Calculated properties

compound, space group, case, method, remark, result
AlP (F-43m) with S on 6.25% of the P sites (1.5×10²¹ cm⁻³), -, "periodic array of neutral dopants, at the undoped r2SCAN lattice, no spin-orbit coupling", HSE06 on r2SCAN geometries, not checked against measurements, number of conduction electrons per impurity atom 1; computed band gap Eg of the undoped host 2.284 eV
otherwise hydrogen-terminated Si(001) 2x1 surface, -, "reaction GeH3CH3(g) → GeH2CH3* + H* (dissociative adsorption) at neighbouring atoms of two dimers in one row (bare Si and bare Si), 2.36 nm² cell", rev-vdW-DF2//r2SCAN+rVV10, not checked against measurements, adsorption energy before reaction (negative if bound) -0.55 eV; E(product) − E(separated reactants) -2.60 eV
the gas-phase insertion RhH(CO)4 + GeH2 → Rh(GeH3)(CO)4, -, -, PW6B95-D3(BJ)//ωB97X-D3(BJ), the same calculation in ωB97M-V missed its lab check on transition metals' reaction enthalpies, ΔH_rxn at 298 K -207.6 kJ/mol
dinickel silicide, No. 62, substitutional zinc on the silicon site, RPBE on r2SCAN geometries, not checked against measurements, solution energy of Zn relative to bulk Zn and bulk Si 0.78 eV
hafnon (hafnium silicate), -, "complex formed by substitutional phosphorus on the silicon site and substitutional phosphorus on the silicon site, charge +1, spin 1/2, about C1 symmetry", hybrid DFT (HSE06), this charge is never the stable one, total net spin on hafnium atoms 0.04 electrons; total net spin on oxygen atoms 0.47 electrons; total net spin on phosphorus atoms 0.48 electrons; total net spin on silicon atoms 0.01 electrons
monoclinic zirconia, No. 14, "complex formed by substitutional nitrogen on the oxygen site and substitutional scandium on the zirconium site, charge -1, spin 1/2, on the O site with 4 Zr at a mean 2.21 Å, about C1 symmetry, nucleus: O with 3 Zr at 2.13 to 2.25 Å and 1 Sc at 2.20 Å, 2.75 Å from the atom with the most spin", hybrid DFT (HSE06), this charge is never the stable one, principal component of A(¹⁷O) with the smallest absolute value -4.63 MHz; ¹⁷O principal hyperfine coupling constant (middle by magnitude) -4.75 MHz; ¹⁷O A-tensor eigenvalue of largest magnitude -19.7 MHz; core spin-polarisation contribution to A_iso(¹⁷O) 3.90 MHz
Pca21-phase Hf0.5Zr0.5O2 doped with 12.5% Gd and 6.25% Si (cation-site basis) and containing 3.12% compensating O vacancies (O-site basis), -, "stress-free, one quasi-random Hf13Zr13Gd4Si2O62 cell, single domain, axis 1 the long one and 3 along the polarization as counted from fluorite", hybrid DFT (HSE06), not checked against measurements; the polar phase is strongly distorted; a more distorted form of the stress-free polar phase is lower, stiffness matrix element C44 63 GPa; stiffness matrix element C55 57 GPa; stiffness matrix element C66 89 GPa
"the aqueous conversion of [MoO2(C3H2O4)(C3H3O4)(H2O)]⁻ (distorted octahedral, singlet, ligand bound by 3 carboxyl O, protonated at carboxyl O) to [MoO2(C3H2O4)(C3H3O4)]⁻ (octahedral, singlet, ligand bound by 4 carboxyl O, protonated at carboxyl O)", -, "balanced by liquid water; ligand, in any protonation state: malonate", PBE0-D3(BJ)/SMD//B3LYP-D4 with no outer waters, not checked against measurements, standard ΔG at 25 °C -2.0 kJ/mol
β-silicon nitride, -, "complex formed by a silicon-on-nitrogen antisite and substitutional titanium on the silicon site, charge 0, spin 1/2, on the N site with 3 Si at a mean 1.73 Å, about Cs symmetry, nucleus: Ti with 4 N at 2.15 to 2.52 Å and 1 Si at 2.32 Å, part of the defect and with the most spin", r2SCAN on HSE06 geometries, "transition-metal guests' couplings missed their lab check; the orbital term is left out, and may be large; in a test radical the isotropic part was over 25% off the all-electron value", A_dip(⁴⁷Ti) (A∥ = A_iso + 2A_dip) 11.0 MHz
dissociation of adsorbed HCHO into adsorbed CH2 and O on F-precovered Ru(0001) (11.8 F atoms per nm²), -, 1.02 nm² cell, rev-vdW-DF2, "the barrier may be far too high, as the path may not begin at the reactant's lowest pose", "C-O separation at the saddle point for the dissociating bond 2.08 angstrom; abs(ν_imag) at the TS, rigid slab 278 cm^-1; total net Bader charge of the adsorbed species in the TS geometry -0.54 e; ΔZPE‡ (forward) -0.08 eV"
"thermal ALD of Cu on Cu(111) from Cu(hfac)(cod), then CH3CH(CH3)OH", -, "doses: 10 Pa for 2 s then 100 Pa for 10 s, with 5 s purges, cod: 1,5-cyclooctadiene, hfac: hexafluoroacetylacetonate", a mean-field microkinetic model on rev-vdW-DF2 (worse than guessing on published processes), "this model missed its lab check; the precursor already loosens a ligand as it lands; the model has no sink for the precursor's carbon, so any that stays limits growth; self-limited growth, with solid C favoured", net number of Cu atoms deposited per unit area per cycle at 200 °C 0.21 atoms/nm²
lead zirconate, No. 55, substitutional potassium on the zirconium site, DFT (r2SCAN), a lower state may be missing, unpaired electron count at charge 0 1
Zn2SnO4 (P4122) doped with Mo on 6.25% of the Sn sites (7.7×10²⁰ cm⁻³), -, "periodic array of neutral dopants, at the undoped r2SCAN lattice, no spin-orbit coupling", LAK on r2SCAN geometries, not checked against measurements; one dopant per cell can't show mixed charge states, ratio of free-carrier concentration in the host bands to dopant concentration 0.00
germanium, -, "complex formed by substitutional gallium and substitutional nitrogen, at the measured lattice, charge -1, spin 1/2, about C3v symmetry, nucleus: Ge with 1 N at 2.08 Å and 3 Ge at 2.50 Å, with the most spin, mean of 3 alike", hybrid DFT (HSE06), the cell is far too small for this state; sensitive to the k-mesh, atomic spin population (Voronoi partitioning) 0.078 electrons; spin-up minus spin-down s occupation in the atom's PAW sphere 0.018 electrons; spin-up minus spin-down p occupation in the atom's PAW sphere 0.023 electrons; d-orbital spin population in the atom's PAW sphere 0.002 electrons
amorphous Si52N56H16 (a model of Si-rich SiN:H at 13 at.% H concentration), -, "reaction Si-N + HBr → Si-Br + H-N of one molecule with one Si-N bond, at one 1.82 Å bond picked as typical, with the attacked Si bonded to 3 N and 1 Si, and the leaving N to 3 Si at angles of 104° and 113° to the bond, in the product", r2SCAN+rVV10, the glass is a bond-switching model; the molecule falls apart with no barrier; the attacked bond doesn't fully break, Bader charge on the attacked Si atom 2.34 e; QTAIM charge of the leaving N atom -1.99 e; q_Bader(Br of the molecule) -0.66 e; q_Bader(transferred H) 0.43 e
isolated Ru adatom on W(110) with 25% Co in the top layer, -, -, RPBE, not checked against measurements; the added element's arrangement is assumed, energy barrier for the exchange mechanism with a surface atom 1.493 eV
Si on C's site near the interface of SiO2 on 4H-SiC(1-100), -, "2.1 Å into the 4H-SiC from interface 2, at a site bonded to 4 Si", DFT (r2SCAN), one site in one model; includes a wider rearrangement of the stack; its depth differs with its charge; the same calculation in HSE06 missed its lab check, U_eff = E(q+1) + E(q−1) − 2E(q) at q = +2 1.11 eV; U_eff = E(q+1) + E(q−1) − 2E(q) at q = +1 -0.58 eV
additional O atom in a-W2C, -, "mean over cells, without zero-point energy", RPBE on rescaled r2SCAN geometries, "not checked against measurements; an unconverged hop may be higher; a most stable site has a host atom moved to another place, and a lower one may have been missed; for H in metallic glasses such barriers are mostly above the measured ones; a learned potential made the glass", diffusivity activation energy (Ea) 2.63 eV
amorphous In-Ga mixed oxide with a molar In-to-Ga ratio of 1:2, -, "O atom (neighbours Ga at 1.84 Å (which has 4 O), Ga at 1.89 Å (5 O), Ga at 2.11 Å (5 O)), defect-free, quenched sample 7, 1 eV broadening, energy scale calibrated to ZnO's measured peak", r2SCAN with half a core hole, such values missed their lab check; a learned potential made the glass, O K-edge XANES onset energy at σ = 0.25 Mb 532.68 eV; O K-edge XAS centroid (528–548 eV) 539.20 eV; oxygen K-edge absorption peak energy (1st of 3 peaks) 537.8 eV; energy of the 2nd of 3 peaks in the O K-edge XANES 539.6 eV; O K-edge absorption peak energy (3rd of 3 peaks) 545.8 eV
otherwise clean GaAs(001)-c(4×4)α, -, "reaction C(CH3)3* → H* + CH2C(CH3)2(g) (β-hydride elimination; the group's β H atom goes to a surface Ga atom that is two bonds from its site) at the two atoms of one dimer (Ga-C(CH3)3 and bare As), the dimer is the middle one of its block, 1.28 nm² cell", HSE06-D3(BJ)//r2SCAN+rVV10, not checked against measurements; its electronic state is in doubt, "energy of reaction to the separated products 1.72 eV; reaction energy ΔE before by-product desorption, products adsorbed 0.59 eV"
4H-silicon carbide, -, "complex formed by substitutional boron on the carbon site and fluorine in an interstitial position, 4H polytype, charge -1, spin 1/2, on the quasi-cubic site of C, about Cs symmetry, nucleus: B with 4 Si at 1.91 to 2.03 Å and 1 F at 2.14 Å, part of the defect and with the most spin", r2SCAN on HSE06 geometries, this charge is never the stable one, ¹¹B quadrupolar coupling constant CQ 1.98 MHz; atomic spin population (Voronoi partitioning) 0.411 electrons
"Si0.5Ge0.5(100)-(2×1), with one H on each dimer atom", -, "etch step (*Ge)(*Si)(*SiH)Ge(OH) + H2O(g) + H2O(g) → (*Ge)(*SiH)Ge(OH)2 + *SiH + H2O(g) (H2O breaking the Ge-Si back bond, with a second H2O as the proton's relay), at the Ge that starts bonded to O at 1.81, Si at 2.40, Si at 2.48 and Ge at 2.45 Å, whose 2.40 Å bond breaks, 1.22 nm² cell", r2SCAN+rVV10, one random arrangement of the alloy, "Ge-O distance at the transition state (a bond that the reaction forms) 1.87 Å; O-H distance at the transition state (a bond that the reaction forms) 1.05 Å; Si-H distance at the transition state (a bond that the reaction forms) 1.80 Å; transition-state O-H bond length, shorter of the two bonds broken 1.23 angstrom; O-H distance at the TS (longer of the two bonds cleaved) 1.42 angstrom; germanium–silicon separation in the transition state for the bond that breaks 3.30 angstrom"
initially clean Mo(100) with 2.5 F atoms added per nm², -, "recoil ejection of Mo from the surface, kick along the outward normal to the Mo atom, which has 9 Mo-Mo and 1 Mo-F bonds to the surface and lies 1.70 Å below the highest atom, 0.79 nm² cell at 0 K, one trajectory after a recoil of 7.291 eV", r2SCAN molecular dynamics, -, "local moment μ_Mo (within atomic spheres, t = 15.09 fs) 0.00 Bohr magnetons; local moment μ_Mo (within atomic spheres, t = 32.52 fs) 3.27 Bohr magnetons; local moment μ_Mo (within atomic spheres, t = 51.47 fs) 3.90 Bohr magnetons; local moment μ_Mo (within atomic spheres, t = 71.09 fs) 4.19 Bohr magnetons; local moment μ_Mo (within atomic spheres, t = 100.51 fs) 4.38 Bohr magnetons; local moment μ_Mo (within atomic spheres, t = 133.2 fs) 4.46 Bohr magnetons"
interstitial Cl near the Si4O5N2/Si(001) interface, -, "0.1 Å into the Si from interface 2, bonded to 1 Si at charge +1, bonded to 1 Si at charge -1, Fermi level at the VBM of Si, against Cl2 molecules", hybrid DFT (HSE06), one site in one model; includes a wider rearrangement of the stack; not checked against measurements, defect formation energy in charge state +1 -0.40 eV